Simulation summary

DFT-r2SCAN predicts that spinel CdAl2S4 (Fd-3m) has a ρ of 3.58 g/cm3, an energy above the convex hull of competing phases of 23 meV per atom and an atomization energy per atom of 4.01 eV per atom. In experiments on it, the density is 3.65 g/cm³ (spinel, high-pressure phase, made at 4.5 GPa and 400 C, X-ray density).
r2SCAN+rVV10 predicts that BiSbTe3 (P21/m, no. 11) has a ρ of 6.96 g/cm3, an energy above the convex hull of competing phases of -1 meV per atom and an atomization energy per atom of 2.77 eV per atom.
DFT-r2SCAN gives LiSc4Al3 (Im-3m) a ρ of 2.84 g/cm3, an energy above the convex hull of competing phases of 4 meV per atom, an atomization energy per atom of 3.94 eV per atom and a density of states at the Fermi energy of 0.64 per eV per atom.
DFT-r2SCAN gives CdAlSbS (R3m) a ρ of 4.45 g/cm3, an energy above the convex hull of competing phases of 18 meV per atom and an atomization energy per atom of 3.12 eV per atom.
DFT-r2SCAN gives Y2HgO4 (P-3m1, no. 164) a ρ of 6.62 g/cm3, an energy above the convex hull of competing phases of -18 meV per atom and an atomization energy per atom of 5.77 eV per atom.
DFT-r2SCAN predicts that Rb2KInF6 (Fm-3m) has a ρ of 3.84 g/cm3, an energy above the convex hull of competing phases of 15 meV per atom and an atomization energy per atom of 3.98 eV per atom.
r2SCAN+rVV10 gives Al5As3S3 (Pmm2, no. 25) a ρ of 3.05 g/cm3, an energy above the convex hull of competing phases of 35 meV per atom and an atomization energy per atom of 4.24 eV per atom.
DFT-r2SCAN gives wurtzite-stannite Cu2CdGeS4 (Pmn21) a ρ of 4.62 g/cm3, an energy above the convex hull of competing phases of -4 meV per atom and an atomization energy per atom of 3.59 eV per atom. Experimentally, it has a density of 4.6 g/cm³ (orthorhombic, calculated from X-ray cell).
DFT-r2SCAN gives LiTa3B8 (P6/mmm) a ρ of 9.58 g/cm3, an energy above the convex hull of competing phases of 62 meV per atom, an atomization energy per atom of 6.86 eV per atom and a density of states at the Fermi energy of 0.21 per eV per atom.
DFT-r2SCAN gives Dy5Se7 (C2/m, no. 12) a ρ of 7.33 g/cm3, an energy above the convex hull of competing phases of 17 meV per atom and a density of states at the Fermi energy of 0.13 per eV per atom.
DFT-r2SCAN predicts that Ca6Mg2O (Fm-3m, no. 225) has a ρ of 1.89 g/cm3, an energy above the convex hull of competing phases of 68 meV per atom, an atomization energy per atom of 2.78 eV per atom and a density of states at the Fermi energy of 0.87 per eV per atom.
DFT-r2SCAN gives LaTa4O12 (Im-3m) a ρ of 7.16 g/cm3, an energy above the convex hull of competing phases of 104 meV per atom, an atomization energy per atom of 7.18 eV per atom and a density of states at the Fermi energy of 0.20 per eV per atom.
r2SCAN+rVV10 gives NaPb4S5 (Immm, no. 71) a ρ of 6.76 g/cm3, an energy above the convex hull of competing phases of 13 meV per atom, an atomization energy per atom of 3.60 eV per atom and a density of states at the Fermi energy of 0.36 per eV per atom.
DFT-r2SCAN gives LiCa4In3 (Im-3m) a ρ of 3.74 g/cm3, an energy above the convex hull of competing phases of -7 meV per atom, an atomization energy per atom of 2.63 eV per atom and a density of states at the Fermi energy of 0.31 per eV per atom.
DFT-r2SCAN gives Ho6BiO12 (R-3, no. 148) a ρ of 8.88 g/cm3, an energy above the convex hull of competing phases of 15 meV per atom and a density of states at the Fermi energy of 0.42 per eV per atom.
r2SCAN+U gives Li2NiTi4O4(PO4)4 (P-1) a ρ of 3.43 g/cm3 and an energy above the convex hull of competing phases of 2 meV per atom.
DFT-r2SCAN gives Mg5VO6 (C2/m) a ρ of 3.94 g/cm3, an energy above the convex hull of competing phases of 21 meV per atom and an atomization energy per atom of 5.36 eV per atom.
r2SCAN+rVV10 predicts that PrNdTe (I4/mmm, no. 139) has a ρ of 7.54 g/cm3, an energy above the convex hull of competing phases of -26 meV per atom and a density of states at the Fermi energy of 0.77 per eV per atom.
DFT-r2SCAN predicts that Th5GeAs4 (Immm) has a ρ of 9.28 g/cm3, an energy above the convex hull of competing phases of 5 meV per atom, an atomization energy per atom of 5.98 eV per atom and a density of states at the Fermi energy of 0.61 per eV per atom.
DFT-r2SCAN gives Sr4HfO6 (R-3c, no. 167) a ρ of 6.02 g/cm3, an energy above the convex hull of competing phases of 66 meV per atom and an atomization energy per atom of 6.00 eV per atom.
r2SCAN+rVV10 predicts that HfNi5 (F-43m, no. 216) has a ρ of 10.93 g/cm3, an energy above the convex hull of competing phases of 22 meV per atom, an atomization energy per atom of 5.52 eV per atom and a density of states at the Fermi energy of 0.72 per eV per atom.
r2SCAN+rVV10 predicts that Fe2Zn (P-3m1, no. 164) has a ρ of 8.22 g/cm3, an energy above the convex hull of competing phases of 41 meV per atom, an atomization energy per atom of 3.82 eV per atom and a density of states at the Fermi energy of 0.51 per eV per atom.
DFT-HSE06 predicts that Ba4HfTi3O12 (I4mm, no. 107) has a ρ of 6.69 g/cm3 and an energy above the convex hull of competing phases of 8 meV per atom.
DFT-r2SCAN predicts that Ag2CdGeTe4 (I-4, no. 82) has a ρ of 5.85 g/cm3, an energy above the convex hull of competing phases of -5 meV per atom and an atomization energy per atom of 2.69 eV per atom.